Crystal	Space group	Theory	Magnetic energy difference ΔE = E_other − EFM (lowest-energy other order) [meV per magnetic atom]
Mn4Co4N	I4/mmm	r²SCAN	65.9